Calculated properties

Within ωB97M-V//PBE0-D3(BJ), gaseous RuOF2 (remark: a ground state's spin is unsure) is found to have an energy of the triplet relative to the singlet of 15.3 kJ/mol.
The reaction La-O + H2O → La-OH + H-O of one molecule with one La-O bond in La2Si2O7 in non-crystalline form (at one 2.51 Å bond picked as typical, with the attacked La bonded to 7 O, and the leaving O to 1 Si and 2 La at angles of 97° and 136° to the bond) was studied in transition-state theory on r2SCAN+rVV10 (remark: not checked against measurements; a learned potential made the glass; other bonds change too; may be several orders of magnitude too high; the search is unsure in glasses with a metal; no tunnelling or back reaction), where its log10 rate coefficient (s⁻¹, molecule already at the bond, 25 °C) equals 3.5 and its log10 of the reaction rate per bond in s⁻¹ at 25 °C, in equilibrium with the gas at 1 bar equals 0.0.